Within rev-vdW-DF2//r²SCAN+rVV10, the reaction Ge2H6(g) → Ge2H5* + H* (dissociative adsorption) at the two atoms of one dimer (bare Ge and bare Ge) on 2×1-reconstructed Si(001), otherwise H-terminated (slab model with a 2.36 nm² lateral cell) (remark: not checked against measurements) is found to have an adsorption energy before reaction (negative if bound) of -0.50 eV and an energy change on going from the separated reactants to the product of -1.81 eV.
lone In atom on a substrate-free pristine 1T-ZrS2 single layer (where the adatom comes to rest) was studied in r²SCAN+rVV10 (remark: the spin state depends on the k-mesh), where its Hirshfeld moment on In equals 0.00 μB and its total magnetic moment equals 1 μB.
Within r²SCAN, an O atom (bonded to 2 In, 1 Ga and 1 Zn; 3.17 Å from the defect) at an O vacancy holding one H (charge -1; as H on metal; the missing O was bonded to 3 In; nearest metals In at 1.6 Å, In at 2.1 Å, In at 2.2 Å, Ga at 2.9 Å and Ga at 3.5 Å) in a-InGaZnO4 model prepared by cooling at 3 K/ps (remark: not checked against measurements; a learned potential made the glass; metals trap two of the electrons, and in HSE06 such forms are almost never as stable as charge +1; without the cell's charged background, about 0.2 eV higher per unit of positive charge; with the core hole its sign may differ) is found to have an initial-state O 1s core-level shift (CLS) from the mean O binding energy in the defect-free film of 0.24 eV and an O 1s BE shift (initial state only, same atom, defective minus pristine) of 0.02 eV.
A Hf atom (in C2H8AlHfO3; bonded to 3 O, and to 2 O of the surface) of the adsorbed product of the step Hf-O-H* + AlMe3 → Hf-O-AlMe2* + CH4 (earlier: HfCl4 binds at O-H and loses Cl as HCl, then H2O replaces the grafted group's Cl with OH, releasing HCl (three times)) on (101)-oriented α-cristobalite SiO2 with a single-silanol surface concentration of 4.9 × 10¹⁴ cm⁻² (θ = 0.61 nm⁻²) was studied in r²SCAN+rVV10 (remark: the product may have lower forms), where its minimum Hf–O bond length equals 1.95 Å, its distance from Hf to its farthest bonded O neighbor equals 2.07 Å, its minimum Hf–O bond distance to the substrate equals 1.93 Å, its maximum Hf–O bond distance to the substrate equals 2.25 Å and its z coordinate relative to the highest non-hydrogen atom of the slab without adsorbate equals 1.0 Å.
the reaction Al(CH3)2ClF* → Al(CH3)2F* + Cl* on Al/Ir-terminated IrAl(110) was studied in r²SCAN+rVV10//rev-vdW-DF2 (remark: this method puts whole depositions too far uphill), where its energy change of the surface reaction, each species adsorbed on its own equals -0.35 eV.
Within r²SCAN with semicore states, a Ga atom (bonded to 4 O at 1.82 to 1.92 Å) in amorphous In-Ga-Zn oxide (In:Ga:Zn = 4:1:1) (defect-free, quenched sample 3) (remark: such values missed their lab check; a learned potential made the glass) is found to have a C_Q(⁷¹Ga) of -15.2 MHz.
YNi4P2 (P42/mnm, tetragonal) (after r2SCAN structural relaxation) was studied in PBEsol, where its ρλ along the a axis at constant λ equals 19.7 ×10⁻¹⁶ Ω m², its ρλ along the c axis at constant λ equals 12.5 ×10⁻¹⁶ Ω m² and its resistivity-mean free path product ρλ in the constant-λ approximation (from the orientationally averaged conductivity) equals 16.5 ×10⁻¹⁶ Ω m².
Within rev-vdW-DF2, solid Al(C9H22N3Si)(Me)2 (C9H22N3Si has SMILES [CH2-][Si](C)(C)C1N(C)CN(C)CN1C) (molecular crystal, space group P21/c, Z = 4 in the primitive cell) is found to have an average length of the Al–C bonds of 1.995 Å, an average length of the Al–N bonds of 2.077 Å, a nearest H–H distance between neighbouring molecules of 2.18 Å, a minimum intermolecular C–H distance of 2.84 Å, a minimum intermolecular N–H distance of 2.74 Å and a minimum intermolecular Al–C distance of 4.10 Å.
Within transition-state theory on ωB97M-V//r²SCAN+rVV10, the reaction O-H* + Hf(MeCp)2Me(OMe) → O-Hf(MeCp)2(OMe)* + CH4 (Hf(MeCp)2Me(OMe) = methoxo(methyl)bis(methylcyclopentadienyl)hafnium) on amorphous Ta2O5 film surface with an areal OH density of 4.7/nm² (1.27 nm² surface unit cell, gas-phase pressure of 10 Pa) (remark: r2SCAN+rVV10 missed its lab check on sticking probabilities; one patch of a glass that a learned potential made; the adsorbed molecule has a nearly broken bond; the slab has a lower form) is found to have a log₁₀ of the net reaction rate per surface site (s⁻¹) at 150 °C, side reactions ignored of 4.1, a log₁₀ of the net reaction rate per surface site (s⁻¹) at 250 °C, side reactions ignored of 4.1, a log₁₀ of the net reaction rate per surface site (s⁻¹) at 350 °C, side reactions ignored of 4.0 and a log₁₀ of the net reaction rate per surface site (s⁻¹) at 450 °C, side reactions ignored of 3.8.
Within HSE06, a stack of amorphous HfO2 on amorphous SiO2 (interface 2) (remark: one small model of the interface; this method missed its lab check) is found to have a valence-band-edge difference, amorphous HfO2 minus amorphous SiO2 of 0.46 eV and a conduction band offset, E_C(a-SiO2) − E_C(a-HfO2) of 1.45 eV.
Within r²SCAN, Ge_Si-P_Si in beta-Si3N4 (P63/m, hexagonal) (charge +1, atom: P with 4 N at 1.64 to 1.66 Å, part of the defect) is found to have a ground-state q_Bader(P) of 3.51 e.
Ru(dmbd)(CO)3 adsorbed on Ru(0001) precovered with 3.8 NH per nm² (1.59 nm² cell, dmbd: 2,3-dimethylbutadiene) was studied in optB88-vdW//rev-vdW-DF2 (remark: the same calculation in rev-vdW-DF2 missed its lab check on clean surfaces), where its adsorption energy E_ads (negative = bound) equals -2.99 eV.
Within r²SCAN-D4//ωB97X-D3(BJ), dissociative ionization of gaseous TaClBr4 into TaClBr3 + Br⁺ + 2 e⁻ by electron impact (remark: not checked against measurements) is found to have a thermodynamic energy threshold E_thr at 0 K of 14.84 eV.
An O atom (bonded to 2 Ga and 1 Zn; to 3 Ga and 1 Zn without the defect; 2.49 Å from the defect) at an O vacancy holding one H (charge +1; as H on metal; the missing O was bonded to 1 In, 2 Ga and 1 Zn; nearest metals Ga at 1.8 Å, Ga at 2.1 Å, In at 2.2 Å, Zn at 2.4 Å and Zn at 3.6 Å) in amorphous oxide with a metal composition of In:Ga:Zn = 1:2:1 was studied in HSE06 on r²SCAN geometries (remark: such values missed their lab check; a learned potential made the glass), where its ¹⁷O QCC (C_Q) equals -5.70 MHz.
Within HSE06-D3(BJ)//r²SCAN+rVV10, the reaction O-H* + Hf(NMe2)4 → O-Hf(NMe2)3* + HNMe2 (first ligand exchange) on OH-covered bixbyite In2O3(111), bridging OH site density 3.4 per nm² (slab model with a 1.78 nm² lateral cell) (remark: r2SCAN+rVV10 missed its lab check on barriers; a barrierless path may exist; a lower path may exist) is found to have an activation barrier from the adsorbed state of 0.20 eV, an apparent activation energy (TS relative to the separated reactants) of -2.08 eV, a ΔE‡_rev (adsorbed products) of 0.14 eV and an effective energy barrier including the desorption step (largest climb from any state to any later state) of 0.33 eV.
Within r²SCAN, the Al adatom on fcc Al(331) (in a larger cell of 135 sites, ideal cut) (remark: this method missed its lab check) is found to have a migration energy E_m for motion along [-110] of 0.44 eV.
Within r²SCAN, As_O in monoclinic HfO2 (P21/c, monoclinic) (O site type: 3 × Hf at mean 2.08 Å, spin polarization 0 μB at q = +3 and 1 μB at q = +2, metastable minimum used for q = +3) (remark: it has rearranged away from the named sites; one charge is never the lowest (negative U); such energies were too low in their lab check) is found to have a vertical luminescence energy for conduction-band electron capture, initial defect charge +3 of 1.06 eV and a vertical electron photoionization energy of the defect in charge state +2 of 4.07 eV.
An O atom (bonded to 4 Zn at 1.93 to 2.03 Å) in a-InZnO (In:Zn = 1:3) (defect-free quenched configuration #3) was studied in HSE06 on r²SCAN geometries (remark: such values missed their lab check; a learned potential made the glass), where its ¹⁷O QCC (C_Q) equals 2.71 MHz.
the reaction [VO2(H3PO4)(H2O)3]⁺(aq) ⇌ [VO2(H2PO4)(H2O)3](aq) + H⁺(aq) (ligand, in any protonation state: phosphate) was studied in LC-ωPBE-D3(BJ)/SMD//B3LYP-D4 with no outer waters and a literature proton hydration energy (remark: the same calculation in ωB97M-V/SMD missed its lab check; the method's mean absolute error on like measurements is 4.1 log units), where its ionisation constant pKa at 25 °C equals -3.6.
Within harmonic transition-state theory on RPBE//rev-vdW-DF2, the reaction SiH3SiH* → SiH3* + SiH* on Si-terminated PtSi(011) (axes b < a < c) is found to have a log10(k_f/s⁻¹) at 200 °C of 9.2, a log10(k_f/s⁻¹) at 300 °C of 9.8, a log10(k_f/s⁻¹) at 400 °C of 10.2 and a log10 k_b (s⁻¹ per site, unit coverages) at 300 °C of 5.4.
Cu2Al3 (P-3m1) was studied in rev-vdW-DF2, where its mean atomic volume equals 14.8 Å^3/atom.
PFO on the (111) surface of iridium was studied in rev-vdW-DF2 (remark: this method missed its lab check), where its formation energy ΔE_f with respect to gaseous H2O, PH3, HF and H2 equals -2.59 eV.
the reaction Ti(N(CH3)2)2(NH3)(Cp)* → Ti(N(CH3)2)2(NH2)(Cp)* + H* on N/Ti-terminated TiN(100) was studied in rev-vdW-DF2 (remark: this method missed its lab check; the barrier may be too low, as DFT didn't follow the whole path), where its activation barrier relative to the adsorbed reactant equals 0.96 eV.
Within rev-vdW-DF2, CHCCHCHCHC on the (211) surface of rhodium is found to have a Bader net charge Q_ads of -0.71 e, a ΔΦ upon adsorption (1 adsorbate per 1.07 nm²) of -0.59 eV and a harmonic ν_max of the adsorbate of 3038 cm-1.